Simulation summary

Q: What does r²SCAN+U give for the (310) surface of GaMoO4 (space group I41md) (top layer 2 O, then 2 O, GaMo and 2 O, from the bulk band edges)?
A: The electron affinity χ is 4.84 eV.

Q: What does HSE06 give for the (100) surface of Ag3SnP7 (space group P21/m) (top layer Ag2Sn, then 3 P, from the bulk band edges)?
A: The VBM depth below vacuum is 5.16 eV.

Q: What does r²SCAN give for the (001) surface of β-TaON (top layer N, then O, from the bulk band edges)?
A: The VBM depth below vacuum is 7.33 eV.

Task: estimate the r²SCAN result for the (001) surface of Zn2GeSiP4 (space group I-4) (top layer a half-occupied layer of P, then ZnSi and, on the other side, top layer a half-occupied layer of P, then ZnGe).
Answer: surface energy γ̄ (mean of top and bottom surfaces) 1.13 J m-2, occupied surface-state level above the bulk VBM 0.16 eV, empty surface state depth below E_C 0.50 eV and mean direction-averaged surface stress (tensile positive) 1.2 N/m

Task: estimate the r²SCAN+rVV10 with HSE06 band edges result for the Zn vacancy (V(Zn)) in ZnIn2Se2S2 (space group P1) (in the growth that favours it most) (remark: further charges may be stable).
Answer: defect formation energy E^f for a mid-gap Fermi level 1.47 eV

Q: What does HSE06 give for a Te-on-Sb substitution (Te(Sb)) in alpha-NaSbS2?
A: The trap level E_t − E_v (+1/−1) is 0.63 eV and the trap depth E_c − E_t (+1/−1) is 0.95 eV.

Task: estimate the r²SCAN result for the (041) surface of YRhB4 (space group Pbam) (top layer 2 B, then B).
Answer: outward relaxation of surface B atoms relative to the slab center -0.16 angstrom

Q: What does r²SCAN with HSE06 band edges give for As on the Zn site (As(Zn)) in SrZn2As2 (space group P-3m1) (in the growth that favours it most) (remark: further charges may be stable)?
A: The defect formation energy ΔH_D,q (q = +2, E_F = E_V) is 1.62 eV, the defect formation energy ΔH_D,q (q = +1, E_F = E_V) is 1.27 eV, the defect formation energy ΔH_D,q (q = 0, E_F = E_V) is 1.88 eV, the defect formation energy ΔH_D,q (q = -1, E_F = E_V) is 2.49 eV, the defect formation energy ΔH_D,q (q = -2, E_F = E_V) is 3.97 eV and the defect formation energy ΔH_D,q (q = -3, E_F = E_V) is 5.39 eV.

Q: What does r²SCAN with HSE06 band edges give for a vanadium-on-Sb substitution in Na2Sb4O7 (space group C2/c) (site 8f at 0.21 0.43 0.28)?
A: The number of unpaired electrons (q = +2) is 0.00, the number of unpaired electrons (q = +1) is 1, the number of unpaired electrons (q = 0) is 2 and the number of unpaired electrons (q = -1) is 3.

Task: estimate the r²SCAN result for a chemically disordered alloy of BaSn0.7Zr0.3(PO4)2 (space group C2/m).
Answer: E_f -2.74 eV per atom

Task: estimate the r²SCAN result for the (001) surface of Sc3IrO (space group Cmcm) (top layer Sc, then O).
Answer: vacuum work function 3.16 eV

Task: estimate the r²SCAN with HSE06 band edges result for Li on Sr's site in SrGeTeO6 (space group P312) (remark: further charges may be stable).
Answer: zero-phonon line energy E_ZPL for capture of an electron by the defect with charge 0 3.59 eV, Franck-Condon shift d_FC for capture of an electron by a center of charge 0 1.25 eV, average vibrational quantum for electron capture by a centre of charge 0 63 meV, lower-bound Huang-Rhys factor for capture of an electron by the defect with charge 0 19.9, classical NMP barrier (e⁻ capture, initial charge state 0) 1.09 eV and PL peak position for radiative electron capture by the 0 charge state 2.34 eV